DFT results

Crystal  Case  Method  Remark  Result
low-density non-crystalline InGaZnO$_{4}$ (mass density 4.75 g/cm³)  In atom (with a share of the trapped electrons; neighbours O at 2.20, 2.21 and 2.22 Å; nearest metal In at 2.81 Å; 2.24 Å from the defect) at an O vacancy (charge 0; the missing O was bonded to 3 In and 1 Ga; nearest metals In at 2.0 Å, Ga at 2.0 Å, In at 2.2 Å, In at 2.5 Å and Zn at 3.5 Å)  HSE06 on r2SCAN geometries  such values missed their lab check, which had only other elements; a learned potential made the glass  ¹¹⁵In C_Q -138 MHz; quadrupole asymmetry parameter η 0.47
4H-SiC(0001), with one H on each top Si atom  reaction Si-H* + HfCl4 → Si-HfCl3* + HCl, 0.98 nm² cell  r2SCAN+rVV10  on the hexagonally stacked one of this polytype's two terraces  transition-state Bader charge of the reacting Si atom 1.73 e; transition-state Bader charge of the reacting H atom 0.24 e; transition-state Bader charge of the reacting Hf atom 2.27 e; transition-state Bader charge of the reacting Cl atom -0.36 e